The etch step H(g) → H (on its neighbour Ge), with the surface's Ge-Ge parted (the first reaction of H• near the Ge-Ge back bond of (*Ge)2GeH2; once the site has reacted with 1 H2) on Si0.5Ge0.5(100)-(2×1) with one H per dimer atom (1.22 nm^2 surface supercell) was studied in HSE06-D3(BJ)//r2SCAN+rVV10 (remark: not checked against measurements; one random arrangement of the alloy), where its reaction energy from the separated reactants to the product equals -0.78 eV.